{"compound": "interstitial B at the (211) twin boundary in C11b MoSi2", "system": "preferred interstitial site, areal solute density 1/0.85 nm⁻²", "method": "r²SCAN", "remark": "not checked against measurements", "segregation energy from an interstitial site in bulk MoSi2 (negative if bound) [eV]": -1.22}
{"compound": "interstitial C at the coincidence interface of tetragonal MoSi2(110) with TiN(001)", "system": "1 solute per 1.06 nm², 6:12 surface unit cell match, twist angle 1.7°, TiN strain 2.7% and -3.8%", "method": "RPBE", "remark": "not checked against measurements; an idealized interface, with no sites tried inside the TiN", "segregation energy from an interstitial site in bulk MoSi2 (negative if bound) (most stable site) [eV]": -3.20}
{"compound": "interstitial C at the coincidence interface of tetragonal MoSi2(110) with Si-terminated 3C-SiC(111)", "system": "one solute atom per 0.71 nm², matched at 4:9 surface cells, rotated by 0.1°, SiC strained by -2% and -2.3%", "method": "r²SCAN", "remark": "not checked against measurements; an idealized interface, with no sites tried inside the SiC", "segregation energy from an interstitial site in bulk MoSi2 (negative if bound) (most stable site) [eV]": -4.80}
{"compound": "interfacial O interstitial in the coincidence cell of tetragonal MoSi2(110) on Ta-terminated WC-type TaN(0001)", "system": "1 solute per 0.71 nm², 4:9 surface unit cell match, twist angle 0.1°, TaN strain 2.8% and 2.5%", "method": "RPBE", "remark": "not checked against measurements; an idealized interface, with no sites tried inside the TaN", "segregation energy from an interstitial site in bulk MoSi2 (negative if bound) (most stable site) [eV]": -3.94}